Computed values

amorphous Si3N4 with 4.3 NH2 and 4.3 NH per nm², MoO2Cl2 adsorbed on a full inhibitor layer of butyltrihydroxysilane (bound by Si(nBu)(OH)3 + NH2* → SiC4H11O3* + NH3; 3.4 per nm²), less one molecule per cell,, 1.16 nm² cell / r2SCAN+rVV10 (remark: one patch of a glass that a learned potential made; the reference layer relaxed to a lower form; the slab has a lower form) / minimum Cl(molecule)–H(inhibitor) distance 2.32 Å / minimum Mo(molecule)–O(inhibitor) distance 2.46 Å / closest approach of the molecule's Mo to any surface N atom 2.21 Å / z(Mo, precursor) − z(top heavy atom, undisturbed layer) -4.1 Å / adsorbate net charge from Bader analysis -0.24 e
bare Ru(0001), dichlorobis(cyclopentadienyl)hafnium adsorbed on a full inhibitor layer of butanethiol (bound by BuSH → C4H9S* + ½ H2; 5.7 per nm²), less one molecule per cell,, 1.57 nm² cell / r2SCAN+rVV10 / minimum Cl(molecule)–H(inhibitor) distance 2.94 Å / z(Hf, precursor) − z(top heavy atom, undisturbed layer) 2.2 Å / adsorbate net charge from Bader analysis -0.01 e
clean W(110), WCl5 adsorbed on a full inhibitor layer of acetic acid (bound by AcOH → C2H3O2* + ½ H2; 7.4 per nm²), less one molecule per cell,, 1.48 nm² cell / r2SCAN+rVV10 (remark: the adsorbed precursor is ionized, so this holds only at about one per cell) / minimum Cl(molecule)–H(inhibitor) distance 2.73 Å / z(W, precursor) − z(top heavy atom, undisturbed layer) 3.5 Å / adsorbate net charge from Bader analysis -0.70 e
methylated amorphous SiO2 (a model of SiOCH), with 2.8 Si-CH3 and 1.4 OH per nm², MoCl5 adsorbed on a full inhibitor layer of bis(dimethylamino)dimethylsilane (bound by SiMe2(NMe2)2 + H* → SiC4H12N* + C2H7N; 0.7 per nm²), 1.45 nm² cell / r2SCAN+rVV10 (remark: one patch of a glass that a learned potential made; the adsorbed precursor is ionized, so this holds only at about one per cell; the slab may have a lower form) / minimum Cl(molecule)–H(inhibitor) distance 2.60 Å / z(Mo, precursor) − z(top heavy atom, undisturbed layer) -0.7 Å / adsorbate net charge from Bader analysis -0.43 e
pristine TiN(100), WCl5 adsorbed on a full inhibitor layer of aniline (bound by aniline → C6H6N* + ½ H2; 4.5 per nm²), less one molecule per cell,, 1.78 nm² cell / r2SCAN+rVV10 (remark: the adsorbed precursor is ionized, so this holds only at about one per cell) / minimum Cl(molecule)–H(inhibitor) distance 2.80 Å / z(W, precursor) − z(top heavy atom, undisturbed layer) 1.7 Å / adsorbate net charge from Bader analysis -0.57 e
clean Mo(110), HfCl4 adsorbed on a full inhibitor layer of trimethoxy(propyl)silane (bound by Si(nPr)(OMe)3 → SiC5H13O2* + CH2O* + ½ H2; 2.0 per nm²), 1.54 nm² cell / r2SCAN+rVV10 (remark: it binds more strongly between the inhibitors) / minimum Cl(molecule)–H(inhibitor) distance 2.69 Å / z(Hf, precursor) − z(top heavy atom, undisturbed layer) 1.4 Å / adsorbate net charge from Bader analysis -0.02 e
amorphous Al2O3 with 7.2 OH/nm², MoCl5 adsorbed on a full inhibitor layer of benzotriazole (bound by benzotriazole + OH* → C6H4N3* + H2O; 3.6 per nm²), 1.11 nm² cell / r2SCAN+rVV10 (remark: one patch of a glass that a learned potential made; the slab has a lower form) / minimum Cl(molecule)–H(inhibitor) distance 2.82 Å / z(Mo, precursor) − z(top heavy atom, undisturbed layer) 1.6 Å / adsorbate net charge from Bader analysis -0.10 e
clean Cu(111), dichlorobis(cyclopentadienyl)hafnium adsorbed on a full inhibitor layer of butanethiol (bound by BuSH → C4H9S* + ½ H2; 6.1 per nm²), less one molecule per cell,, 1.48 nm² cell / r2SCAN+rVV10 / minimum Cl(molecule)–H(inhibitor) distance 2.79 Å / z(Hf, precursor) − z(top heavy atom, undisturbed layer) 2.3 Å / adsorbate net charge from Bader analysis 0.01 e